Computed values

SnCuAg in I4/mmm, tetragonal, (001) face, 19.9 Å film by DFT-r2SCAN (remark: doubtful) → density of states N(E) averaged over approximately E_F ± 0.2 eV 0.349 states/eV per atom
AuMg₃, slab cut parallel to the (0001) plane, about 8 Å thick, with Mn for the outermost Mg by DFT-r2SCAN → density of states N(E) averaged over approximately E_F ± 0.2 eV 0.425 states/eV per atom, spin polarisation near the Fermi level 7.71 %, maximum site-projected spin moment 4.321 μ_B
Cu₃Mn₂ in C2/m, monoclinic by DFT-PBE → density of states N(E) averaged over approximately E_F ± 0.2 eV 0.681 states/eV per atom, spin polarisation near the Fermi level -36.05 %, maximum site-projected spin moment 3.245 μ_B
IrPdGe2 in Pmc21, (010) surface, 12.4 Å film by DFT-r2SCAN → density of states N(E) averaged over approximately E_F ± 0.2 eV 0.208 states/eV per atom
MoTaCN in P6̄m2, hexagonal, (112̄0) face, 7.3 Å film by DFT-PBEsol → density of states N(E) averaged over approximately E_F ± 0.2 eV 0.507 states/eV per atom
Ru5Pt in Pmmn, (010) surface, 6.4 Å film by DFT-r2SCAN → density of states N(E) averaged over approximately E_F ± 0.2 eV 1.149 states/eV per atom
PdCoGe₂ in P2₁, monoclinic by DFT (LDA) → density of states N(E) averaged over approximately E_F ± 0.2 eV 0.530 states/eV per atom
IrRhO₄ in Cmmm, orthorhombic, (010) face, 9.5 Å film by DFT-PBE → density of states N(E) averaged over approximately E_F ± 0.2 eV 0.675 states/eV per atom